Compound, Space group, System, Method, Remark, Result
gaseous Ti(CH2tBu)Cl3, -, name: trichloro(neopentyl)titanium, PBE0-D3(BJ)//ωB97X-D3(BJ), not checked against measurements; the ion is at best metastable, adiabatic ionization energy 8.88 eV
LaAlO3 with an amorphous structure, -, "one H2O molecule, guest in the most stable position of one cell, its centre 2.4 Å from the nearest atom of the empty glass, nearest guest–host pair H–O at 1.48 Å", r2SCAN on r2SCAN+rVV10 geometries, "not checked against measurements; a learned potential made the glass; for the intact gas, which may also react with the glass", "solution energy (from the free gas, negative if bound) -0.46 eV"
LiF (100) surface, -, "ligand transfer F* + B(NMe2)3 → NMe2* + BF(NMe2)2, which hands NMe2 to a top Li atom (originally bonded to 5 F), simulation cell with a 1.18 nm² cross-section parallel to the surface", ωB97M-V//r2SCAN+rVV10, not checked against measurements; a surface atom is also pulled from its site; the product has a lower form, reaction energy (from the separated reactants to the separated products) 3.19 eV; desorption energy of the gaseous product 0.90 eV
gaseous styrene, -, -, binary-encounter-Bethe (BEB) theory on G0W0 levels//ωB97X-D3(BJ), not checked against measurements, total electron-impact ionization cross section at 10 eV 0.401 Å²; total electron-impact ionization cross section at 12 eV 1.26 Å²; total electron-impact ionization cross section at 15 eV 3.32 Å²; total electron-impact ionization cross section at 20 eV 7.43 Å²; total electron-impact ionization cross section at 30 eV 13.5 Å²; total electron-impact ionization cross section at 50 eV 18.3 Å²
F-43m ZnSe with [As_Se] = 1.4×10²¹ cm⁻³ (6.25% of Se sites), -, "ordered neutral dopants, r2SCAN lattice parameters of the pristine host, site symmetry -43m", r2SCAN meta-GGA, not checked against measurements, mean nearest-neighbor distance of As 2.391 Å; displacement of As from the lattice site 0.00 Å; mean nearest-neighbor distance of the replaced atom in the undoped host 2.454 Å
CH2CH2OH on Ru(0001) with 1.9 preadsorbed MeCp ligands per nm², -, 1.59 nm² of surface per periodic cell, rev-vdW-DF2, this method missed its lab check on clean surfaces, "formation energy (against CH4(g), H2O(g) and H2(g)) 1.46 eV"
m-O2Zr, -, "F_{i}–Si_{Zr} complex, charge -1, C1 symmetry, local vibrational mode: the 3rd highest of 4", HSE06 at r2SCAN's lattice, "its lab check passed, but had no case like this", harmonic wavenumber 971 cm-1
4H-SiC, P63mc, "C on Si's site next to P on Si's site, 4H polytype, charge 0, spin 1/2, on the quasi-cubic site of Si and the quasi-cubic site of Si, about C1 symmetry, nucleus: P with 4 C at 1.71 to 1.84 Å, part of the defect, 3.53 Å from the atom with the most spin", DD-PBE0 on HSE06 geometries, this charge is never the stable one, net spin on the atom (in its Voronoi cell) 0.005 electrons
exchange reaction Hf(CH3O)4(g) + AlCl3(g) → Hf(CH3O)3Cl(g) + Al(CH3O)Cl2(g), -, -, ωB97M-V//ωB97X-D3(BJ), not checked against measurements, reaction enthalpy at 298 K -22.4 kJ/mol; Gibbs energy of reaction at 100 °C and 1 bar -28.6 kJ/mol; Gibbs energy of reaction at 200 °C and 1 bar -30.7 kJ/mol; Gibbs energy of reaction at 300 °C and 1 bar -33.0 kJ/mol; Gibbs energy of reaction at 400 °C and 1 bar -35.3 kJ/mol
the aqueous half-reaction [VO2F2]⁻ + H2O + e⁻ ⇌ [VOF2(OH)2]²⁻, -, -, ωB97M-V/C-PCM//B3LYP-D4 with no outer waters and a literature proton hydration energy, the same calculation in ωB97M-V/SMD missed its lab check, standard reduction potential vs SHE -0.19 V
HfSiO4, I41/amd, "Al on Si's site next to F on O's site, charge 0, atom: F with 1 Al at 1.76 Å and 2 Hf at 2.18 to 2.43 Å, part of the defect", PBEsol ΔSCF on r2SCAN geometries, "such values missed their lab check, which had only other elements", core-level F 1s binding-energy shift (relative to F on O's site at charge +1) -1.10 eV
W54Si36C10 as a non-crystalline solid, -, prepared by the melt-quenching technique, r2SCAN on PBEsol geometries, a learned potential made the glass, rough share of the projected density of states at the Fermi level (on W) 92 %; rough share of the projected density of states at the Fermi level (on Si) 6 %; rough share of the projected density of states at the Fermi level (on C) 2 %
"bare, unpassivated (100) TiN", -, "surface Ti atom (bonded to 5 N, and to N of the adsorbate; 0.2 Å above the adsorbate-free surface's top heavy atom) beside the adsorbed product of the step Zr(NMe2)4 → Zr(NMe2)3* + NMe2*, at a coverage of 0.86/nm²", RPBE ΔSCF on r2SCAN+rVV10 geometries, "its lab check passed, but had no case like this; the program warned about the relaxation's electronic state; its calibration, in a metal, may not carry over; the product may have lower forms", "core-level Ti 2p3/2 binding energy (from the Fermi level, calibrated to one measured line) 455.19 eV"
gas-phase ligand exchange via proton transfer Ti(CH3)Cl3 + CH3CH(CH3)OH → Ti(CH3CH(CH3)O)(CH3)Cl2 + HCl, -, -, ωB97M-V//ωB97X-D3(BJ), this method missed its lab check on activation energies, "activation enthalpy at 298 K (from separated reactants, singlet path) 9.1 kJ/mol"
Si–N bond cleavage in Si(CH3)(OH)2-NHSiH3 (a cluster model of SiCN) by H3PO4 together with H3O⁺ in aqueous solution, -, "extra explicit H2O: 3, etchant: 1 mol/L, preassociated, mechanism: associative", PBE0-D3(BJ)/SMD//B3LYP-D4, this method missed its lab check; ωB97M-V's Si-N barriers are far below those from measured etch rates, "Gibbs energy barrier at 25 °C (largest rise from the reactants or any minimum reached first) 40.2 kJ/mol; log10 of the Eyring rate per bond in s⁻¹ (25 °C, 1 mol/L of preassociated etchant) 5.8"
polar Pca2₁ HfO2 containing Cr on 12.5% of cation sites together with compensating O-site vacancies on 3.12% of O sites, -, "stress-free, single Hf28Cr4O62 special quasirandom structure, collective polarization reversal through the nonpolar tetragonal intermediate", r2SCAN meta-GGA, not checked against measurements; the tetragonal structure is distorted, "switching barrier 102.8 meV per formula unit; energy of the reversed state relative to the start, with the dopants left in place 38.9 meV per formula unit; spontaneous polarization (half the charge switched along c) 38.0 μC/cm²"